DFT results

LaCoNiP2 [I-4m2, no. 119] (-1% biaxial strain parallel to (001)) was studied in HSE12 (remark: doubtful: it relaxed to a cell whose proportions differ from the given one's by over 8%), where its magnetization M equals 0.45 Bohr magnetons per atom. Within SevenNet-0 (machine-learned potential), Mg9InSi2 [P4/mmm, no. 123] is found to have a lowest optical phonon frequency at Γ (imaginary shown as negative) of 47.71 cm-1.